Formula & Symmetry & Theory & Result \\
\hline
TlMnCrO6 & C2 & r2SCAN+U & field gradient Vzz (Cr) 5.93 ×10²¹ V/m²; field gradient's asymmetry (Cr) 0.21; quadrupole coupling size (Cr) 21.5 MHz; highest NQR line (Cr) 10.8 MHz \\
hexagonal Ba2(NO3)(OH)3 & P-62m & r2SCAN meta-GGA & mean Bader charge (Ba) 1.63 e; mean Bader charge (N) 0.89 e; mean Bader charge (H) 0.53 e; mean Bader charge (O) -0.96 e \\
SrVO3 & I4/mcm & GW (G₀W₀@HSE06) & calculated band gap 1.35 eV \\
monoclinic CsPuSnSe3 & P21/m & r2SCAN+rVV10 & mean Bader charge (Cs) 0.80 e; mean Bader charge (Pu) 1.73 e; mean Bader charge (Sn) 0.72 e; mean Bader charge (Se) -1.08 e \\
monoclinic C11H11F2NO3 & P21 & r2SCAN+rVV10 & hole mass (along a) 1.6 m_e \\
Ni3Bi4 & C2/m & r2SCAN meta-GGA & elastic constant (C11) 125 GPa; elastic constant (C12) 51.9 GPa; elastic constant (C13) 45.9 GPa; elastic constant (C22) 134 GPa; elastic constant (C23) 57.7 GPa; elastic constant (C33) 112 GPa \\
CoCrO4 & Pnma & r2SCAN+U & field gradient Vzz (Co) 9.90 ×10²¹ V/m²; field gradient's asymmetry (Co) 0.56; quadrupole coupling size (Co) 101 MHz; highest NQR line (Co) 20.8 MHz; field gradient Vzz (Cr) -2.58 ×10²¹ V/m²; field gradient's asymmetry (Cr) 0.13 \\
tetragonal GdAgOSe & P4bm & r2SCAN meta-GGA & formation energy -2.13 eV/atom \\